| Formula | Space group | Case | Method | Remark | Initial-state contribution to the Ti 2p core-level shift relative to the perfect crystal [eV] |
|---|---|---|---|---|---|
| tetragonal SrTiO3 | I4/mcm | Au on Ti's site, charge -3, atom: Ti with 6 O at 1.75 to 2.10 Å, 4.6 Å from the defect | r2SCAN ΔSCF | such values missed their lab check, which had only other elements | -0.73 |